Calculated properties

According to optPBE-vdW, Al replacing vanadium (Al_V) in orthorhombic TiVO4 in Pca21, #29 (sublattice concentration 1/8) has a total spin moment ms of the cell of 6.001 μ_B and a maximum spin magnetic moment on a single atom of 0.937 μ_B. According to WC, a (001) slab of ZrTiSi (about 7 Å thick, orientation given in the ordered crystal's axes, with hafnium in place of the outermost zirconium) has a DOS near EF (about ±0.2 eV) of 1.008 states/eV per atom. At the r2SCAN+rVV10 level, a neutral As interstitial in In4Ga3As4Sb3 in Cm (42-atom cell, from the pure elements) (remark: doubtful: the cell, or its vacuum, may be too small for this result) shows an E_f of 2.48 eV. At the mBEEF level, a (100) slab of tetragonal SrRuAgP in P4/nmm, #129 (6.0 Å thick film) shows a DOS near EF (about ±0.2 eV) of 0.526 states/eV per atom. At the SCAN+rVV10 level, a (001) slab of NiGaO3 (approximately 9 Å in thickness, {0001}-oriented in the parent hexagonal frame, scandium in place of the outermost gallium) shows an ionization potential of 6.78 eV. According to HLE17, Ge substituting for As (site 4 of 4) in Ga7AlP4As4 in P3m1 (25% Ge) has a calculated E_gap (HOMO-LUMO) of 0.000 eV. At the HSE12 level, hexagonal TiCrAs in P-62m, #189 shows a DOS near EF (about ±0.4 eV) of 0.399 states/eV per atom. According to WC, tetragonal CdInGaSiAs4 in I-4, #82 has a volume of 24.6 Å³ per atom. At the DFT-PBEsol level, Cd3HgS4 in Amm2 shows a volume of 25.0 Å³ per atom. At the DFT-HSE06 level, a (110) slab of tetragonal Y5Ag in P4/mmm, #123 (5.0 Å thick film) shows a calculated bandgap of 0.00 eV. At the GAM level, a (100) slab of monoclinic TlCuBiCl6 in C2, #5 (13.8 Å thick film) shows an ionization potential of 6.65 eV. At the DFT (LDA) level, rhombohedral MgCd3STe3 in R3m, #160 shows a calculated largest gap near EF of 0.328 eV and a calculated E_gap (HOMO-LUMO) of 0.328 eV. At the optPBE-vdW level, tetragonal HfTi2C2N in I4mm, #107 shows a DOS near EF (about ±0.4 eV) of 0.269 states/eV per atom. At the HSE12 level, a (100) slab of tetragonal Mg3MnO4 in I4/mmm, #139 (4.3 Å thick film) (remark: not the ground state) shows a net magnetization of 0.62 μ_B/atom. At the SevenNet-l3i5 (machine-learned potential) level, tetragonal MgLa2Y in I-4m2, #119 shows an E_f of -0.01 eV atom⁻¹. At the r2SCAN+rVV10 level, monoclinic VFeCo4B8 in C2/m, #12 (remark: doubtful: it includes the strain energy of another functional's geometry) shows an excess enthalpy over a mechanical mixture of Immm FeCo2B4 and Immm VCo2B4 of 5.317 meV/atom.